Computed values

RPBE//rev-vdW-DF2 run on *SiH3 → *SiH2 + *H over Ru(10-11) (remark: not checked against measurements) finished: reaction energy E_rxn, non-interacting separate adsorbates = -0.23 eV